B2GP-PLYP-D3(BJ)//ωB97X-D3(BJ) predicts that the gas-phase dissociative ionization e⁻ + GaMe(nBu) → Ga(nBu)⁺ + CH3 + 2 e⁻ (remark: not checked against measurements) has a minimum energy thermochemically required for the reaction at 0 K of 8.58 eV. PBE0-D3(BJ)//ωB97X-D3(BJ) predicts that the gas-phase dissociative ionization e⁻ + AlCl2(NEt2) → AlCl(NEt2)⁺ + Cl + 2 e⁻ (remark: not checked against measurements) has a minimum energy thermochemically required for the reaction at 0 K of 11.43 eV. r2SCAN-D4//ωB97X-D3(BJ) gives the neutral Cl loss channel in DEA to gaseous GaCl2(OH2) leaving GaCl(OH2)⁻ as a loosely bound complex (remark: not checked against measurements) a minimum energy thermochemically required for the reaction at 0 K of 2.11 eV. r2SCAN-D4//ωB97X-D3(BJ) predicts that the gas-phase ion-pair formation e⁻ + MgHEt → MgH⁺ + C2H5⁻ + e⁻ (remark: not checked against measurements) has a minimum energy thermochemically required for the reaction at 0 K of 9.62 eV.